DFT results

1. V_O near the HfO2/GaN(0001) interface, 2.5 Å from the Ga-face GaN (0001) interface (interface 1) into the amorphous HfO2, bonded to 3 Hf: HISS (remark: one site in one model; the defect moves or rebonds away from this site; a lower structure may be missing; the same calculation in HSE06 missed its lab check) effective correlation energy U (charge +1) -0.75 eV
2. MgO (No. 225), oxygen-site boron (B_O): DD-RSH-CAM zero phonon line (electron capture at charge +4) 5.35 eV, relaxation energy (electron capture at charge +4) 1.44 eV, mean phonon energy (electron capture at charge +4) 85 meV, lower bound on the Huang Rhys factor (electron capture at charge +4) 17.0, classical barrier to nonradiative capture (electron capture at charge +4) 2.64 eV, emission peak if radiative (electron capture at charge +4) 3.91 eV
3. β-Si3N4(0001) (6.0 NH2/nm², 6.0 NH/nm²), C atom (in C6H16HfN2; bonded to 3 H and N; one of 2 alike) of the adsorbed product of the step N-H* + N-Hf(NEtMe)3* → (N)2Hf(NEtMe)2* + HNEtMe (earlier: Hf(NEtMe)4 binds at N-H and loses NEtMe as HNEtMe), surface coverage 0.67 nm⁻²: PBEsol ΔSCF on r2SCAN+rVV10 geometries (remark: its lab check passed, but had no case like this; the product may have lower forms) core-level C 1s binding energy (from the vacuum level of the adsorbate-free surface, calibrated to one measured line) 289.64 eV
4. transition state of the gas-phase ligand metathesis of MoOF4 with Si2H6 yielding MoH(O)F3 and SiH3SiH2F, S = 0 pathway: ωB97X-V Si-F distance (forming bond) 1.97 Å, Si-F Mayer bond order (forming bond) 0.43
5. clean (0001) surface of ruthenium in comparison with amorphous SiO2 bearing 4.1 OH per square nanometer, initial uptake of tricarbonyl(2,3-dimethylbutadiene)ruthenium after the inhibitor (dimethylamino)trimethylsilane (100 Pa; a layer with a one-molecule gap in each cell wherever it stays), at 10 Pa precursor: transition-state theory on rev-vdW-DF2//r2SCAN+rVV10 (no better than guessing on published processes) (remark: this method missed its lab check on sticking probabilities; first steps on ideal surfaces, not a film's selectivity; one patch of a glass that a learned potential made; the slab has a lower form; this approach missed its lab check on selectivity; uptake on Ru(0001) may be too high; uptake on SiO2 is rough) log10 of the uptake rate on Ru(0001) over that on SiO2 (150 °C) 28.1
6. amorphous ternary oxide containing indium and zinc in a mole ratio of 1 to 5, O atom (bonded to 1 In and 3 Zn; 2.25 Å from the defect) at interstitial H (charge +1; as a hydroxyl; nearest metals Zn at 2.4 Å, Zn at 2.4 Å, Zn at 2.6 Å, Zn at 2.7 Å and Zn at 2.7 Å): DFT-r2SCAN (remark: such values missed their lab check; a learned potential made the glass) quadrupole coupling C_Q of ¹⁷O 2.97 MHz, field-gradient asymmetry η 0.65
7. amorphous HfO2 (6.7 OH nm⁻²) with co-adsorbed MoCl4 and Cl from MoCl5 dissociation, H2 adsorbed, surface cell area 1.19 nm²: HSE06-D3(BJ)//r2SCAN+rVV10 (remark: not checked against measurements; one patch of a glass that a learned potential made) molecular adsorption energy (negative if bound) -0.06 eV
8. clean W(110), reaction HfI4 → HfI3* + I* at a full inhibitor layer of butanal (bound by butanal → C4H7O* + ½ H2; 4.0 per nm²), 1.48 nm² supercell, gas pressure 10 Pa: transition-state theory on optB88-vdW//r2SCAN+rVV10 (remark: not checked against measurements; from a constrained structure, not a true saddle; the inhibitors move aside, over an unknown barrier; with estimated vibrations) log10 of the rate constant of the reaction from the adsorbed state in s⁻¹ (250 °C) -9.9
9. isolated neutral Sr–Rh diatomic system, spin-polarized (unrestricted), lowest state found: scalar-relativistic CCSD(T) (remark: unlike r2SCAN's) net number of unpaired spins (0.45 Å apart) 1
10. an O vacancy in amorphous Ga-Zn oxide (Ga:Zn = 1:2), 156-atom sample no. 1: DD-PBE0 + transition-state theory with r2SCAN prefactors (remark: a learned potential made the glass; not checked against measurements) log10 of the defect's diffusivity in cm²/s (charge +2, at 100 °C) -21.6, log10 of the defect's diffusivity in cm²/s (charge +2, at 200 °C) -17.3, log10 of the defect's diffusivity in cm²/s (charge +2, at 300 °C) -14.4, log10 of the defect's diffusivity in cm²/s (charge +2, at 400 °C) -12.5
11. amorphous SiO2 with 4.1 OH per nm², reaction [C4H7O2]* + HfCl4 → Cl* + [C4H7O2]HfCl3 at a full inhibitor layer of butanoic acid (bound by nPrCOOH + OH* → C4H7O2* + H2O; 3.4 per nm²), 1.45 nm² cell, gas at 10 Pa: transition-state theory on rev-vdW-DF2//r2SCAN+rVV10 (remark: not checked against measurements; one patch of a glass that a learned potential made; the separated products may be too high; the slab has a lower form; with estimated vibrations) Arrhenius activation energy of desorption of the gaseous product (250 °C) 1.46 eV, log10 of the rate constant of desorption of the gaseous product in s⁻¹ (250 °C) 6.0
12. amorphous oxide with a metal composition of In:Ga:Zn = 1:1:4, In atom (with a share of the trapped electrons; neighbours O at 2.10, 2.33 and 2.34 Å; nearest metal Zn at 3.21 Å; 2.38 Å from the defect) at interstitial H (charge -1; as a hydroxyl; nearest metals In at 2.4 Å, Zn at 2.5 Å, In at 2.6 Å, Zn at 2.6 Å and Ga at 3.5 Å): HSE06 ΔSCF on r2SCAN geometries (remark: not checked against measurements; a learned potential made the glass; it may ionize in a larger cell; metals trap two of the electrons, and in HSE06 such forms are almost never as stable as charge +1; without the cell's charged background, about 0.2 eV higher per unit of positive charge) core-level In 3d binding-energy shift (relative to its element's mean in the defect-free film) -0.86 eV
13. an isolated pair of neutral H and Ge atoms, lowest electronic state found, the interaction energy over the bare nuclei's repulsion: scalar-relativistic r2SCAN (remark: not checked against measurements) screening function (0.25 Å apart) 0.229, screening function (0.3 Å apart) 0.178, screening function (0.35 Å apart) 0.141, screening function (0.4 Å apart) 0.114, screening function (0.45 Å apart) 0.0940, screening function (0.5 Å apart) 0.0786
14. SiMe3Cl adsorbed on amorphous Al2O3 with 7.2 OH per nm², coverage 0.90 per nm², intact: RPA+rSE@PBEsol//r2SCAN+rVV10 (remark: not checked against measurements; one small patch, and a learned potential made the glass; the surface is metastable, as it has a lower form; at best metastable, as a reacted form is lower in r2SCAN+rVV10) adsorption energy (negative if bound) -0.65 eV
15. a single Ru adatom on one layer of pseudomorphic Zn on Cu(111): DFT-PBEsol (remark: the same calculation in r2SCAN+rVV10 missed its lab check on metal adatoms; the adatom is metastable, as it's lower once it enters or rearranges the surface; functionals disagree on its spin; the added element's arrangement is assumed) adsorption energy from the free atom (negative if bound) -4.874 eV
16. wurtzite GaN co-doped with Mg (8.33% of cation sites) and Hf (8.33% of cation sites), (0001) film, +2% biaxial strain, one Ga40Mg4Hf4N48 SQS: DFT-r2SCAN (remark: the same calculation in r2SCAN+rVV10 missed its lab check) optical permittivity perpendicular to c 5.63, optical permittivity along c 5.72